Calculated properties

pseudomorphic Ti/Ta(100), 2 atomic layers
functional: r²SCAN+rVV10
work function Φ: 3.34 eV
minimum first-layer–substrate Ta distance: 2.83 angstrom
Bader atomic charge averaged over the first layer: 0.56 e
magnitude of the Hirshfeld spin moment per top-layer atom: 0.00 Bohr magnetons
ε<sub>d</sub> − E<sub>F</sub> (top layer): 1.12 eV

an adlayer of AlCl on Al/Co-terminated CoAl(110), 0.91 nm² cell
functional: rev-vdW-DF2
work function at an adsorbate density of 1.1 nm⁻²: 5.38 eV
Bader net charge per adsorbed species (mean) at 1.1/nm²: 0.72 e
work function at an adsorbate density of 6.6 nm⁻²: 4.66 eV
Bader net charge per adsorbed species (mean) at 6.6/nm²: 0.77 e
work function at an adsorbate density of 7.7 nm⁻²: 4.80 eV
Bader net charge per adsorbed species (mean) at 7.7/nm²: 0.79 e

pseudomorphic Hf on clean TiC(100), 2 atomic layers
functional: r²SCAN+rVV10
work function Φ: 4.27 eV
minimum first-layer–substrate C distance: 2.28 angstrom
magnitude of the Hirshfeld spin moment per top-layer atom: 0.55 Bohr magnetons
ε<sub>d</sub> − E<sub>F</sub> (top layer): 1.74 eV

RhSi in Pnma, #62, freestanding 0.31-nm-thick (010)-oriented thin film, 2-atomic-layer-thick film
functional: PBEsol on rescaled r²SCAN geometries
remark: this method missed its lab check on elements' work functions
work function: 4.93 eV

an adlayer of OH on Si-terminated Mo5Si3(110), 1.01 nm² cell
functional: rev-vdW-DF2
work function at an adsorbate density of 8.0 nm⁻²: 4.63 eV
Bader net charge per adsorbed species (mean) at 8.0/nm²: -0.73 e
work function at an adsorbate density of 9.9 nm⁻²: 4.59 eV
Bader net charge per adsorbed species (mean) at 9.9/nm²: -0.72 e
work function at an adsorbate density of 11.9 nm⁻²: 4.76 eV
Bader net charge per adsorbed species (mean) at 11.9/nm²: -0.73 e

an adlayer of Cp on Ir(111), 1.61 nm² cell
functional: rev-vdW-DF2
remark: at best metastable in rev-vdW-DF2; a forced packing, past saturation
work function at an adsorbate density of 5.0 nm⁻²: 4.11 eV
Bader net charge per adsorbed species (mean) at 5.0/nm²: -0.24 e

an adlayer of NH3 on Mo(321), 1.11 nm² cell
functional: rev-vdW-DF2
remark: at best metastable in rev-vdW-DF2
work function at an adsorbate density of 9.0 nm⁻²: 2.37 eV
Bader net charge per adsorbed species (mean) at 9.0/nm²: -0.12 e

WSi<sub>2</sub> in I4/mmm, #139, freestanding 1.78-nm-thick (101)-oriented thin film, 18-atomic-layer slab, Si-terminated on both sides, unrelaxed spacing of 0.99 Å to the subsurface W layer
functional: PBEsol on rescaled r²SCAN geometries
remark: this method missed its lab check on elements' work functions
work function: 5.10 eV

pseudomorphic Au/Os(0001), 3 atomic layers
functional: r²SCAN+rVV10
work function Φ: 5.44 eV
minimum first-layer–substrate Os distance: 2.89 angstrom
Bader atomic charge averaged over the first layer: -0.08 e
magnitude of the Hirshfeld spin moment per top-layer atom: 0.00 Bohr magnetons
ε<sub>d</sub> − E<sub>F</sub> (top layer): -3.82 eV

platinum (111) surface, bare before adsorption, with 11.2 × 10¹⁴ Cl atoms/cm² adsorbed, 0.80 nm^2 surface supercell
functional: r²SCAN+rVV10
remark: a rebuilt layer, which a real surface needn't reach; r2SCAN+rVV10's magnetism here may be an artefact; this method missed its lab check on level shifts
work function Φ: 7.15 eV
work function change relative to the unmodified surface: 1.36 eV

adlayer of atomic Si on Si/Ti-terminated C54-TiSi2(131) (axes a < b < c), cell cross-section 1.11 nm^2
functional: rev-vdW-DF2
work function at an adsorbate density of 0.9 nm⁻²: 4.67 eV
Bader net charge per adsorbed species (mean) at 0.9/nm²: -0.23 e
work function at an adsorbate density of 2.7 nm⁻²: 5.06 eV
Bader net charge per adsorbed species (mean) at 2.7/nm²: -0.15 e
work function at an adsorbate density of 8.1 nm⁻²: 5.21 eV
Bader net charge per adsorbed species (mean) at 8.1/nm²: -0.11 e

single Na atom on free-standing graphene with a V_C monovacancy, 2% biaxial tensile strain, initial adsorption site, periodic layer of 71 atoms per supercell
functional: r²SCAN+rVV10
adatom-side work function: 3.64 eV

pseudomorphic Ni/Cu(110), 3 atomic layers
functional: r²SCAN+rVV10
work function Φ: 4.36 eV
minimum first-layer–substrate Cu distance: 2.50 angstrom
Bader atomic charge averaged over the first layer: -0.02 e
magnitude of the Hirshfeld spin moment per top-layer atom: 0.90 Bohr magnetons
ε<sub>d</sub> − E<sub>F</sub> (top layer): -1.68 eV

pseudomorphic Zn/Nb(110), 3 atomic layers
functional: r²SCAN+rVV10
work function Φ: 4.60 eV
minimum first-layer–substrate Nb distance: 2.75 angstrom
Bader atomic charge averaged over the first layer: -0.23 e
magnitude of the Hirshfeld spin moment per top-layer atom: 0.00 Bohr magnetons

(10-11) facet of Ni<sub>2</sub>Al<sub>3</sub>, Al-terminated, with adsorbed Al atoms, cell cross-section 1.21 nm^2
functional: rev-vdW-DF2
remark: the program warned about an electronic state
work function at an adsorbate density of 12.4 nm⁻²: 4.50 eV
Bader net charge per adsorbed species (mean) at 12.4/nm²: 0.02 e

pseudomorphic Pd/Nb(110), 3 atomic layers
functional: r²SCAN+rVV10
work function Φ: 5.05 eV
minimum first-layer–substrate Nb distance: 2.68 angstrom
Bader atomic charge averaged over the first layer: -0.42 e
magnitude of the Hirshfeld spin moment per top-layer atom: 0.29 Bohr magnetons
ε<sub>d</sub> − E<sub>F</sub> (top layer): -1.58 eV